Calculated properties

ordered Y₃PTe₀.₅S₁.₅ [C2/m] was studied in DFT-HSE06, where its calculated band gap with SOC equals 0.00 eV.
Within DFT-HSE06, Fr2(O2)F6 [P1] is found to have a calculated VBM–CBM gap of 2.90 eV.
La2CoNi3 [R-3m] was studied in DFT-r2SCAN, where its log-log slope of magnetic moment versus volume equals 4.42 and its K equals 90.6 GPa.
Within DFT-r2SCAN, Ag₂Cu₅ [I4/mmm] is found to have a ħω_p (intraband, unscreened) of 8.70 eV, a lowest principal unscreened plasma frequency of 8.11 eV, a plasmonic figure of merit −ε′/ε″ at 633 nm of 1.9, an absorptance averaged over the solar spectrum in the opaque limit of 17 %, a visible light transmission (VLT) through a 10 nm film of 42 % and a width of the photon-energy range with hyperbolic dispersion of 0.00 eV.